First-principles data

When Li2SOH2 (space group Pmn21) is calculated with N12, the mean electron mass is 0.60 electron masses.
When TiNbSi4 (space group P-1, triclinic) is calculated with DFT-PBEsol, the computed band gap is 0.00 eV.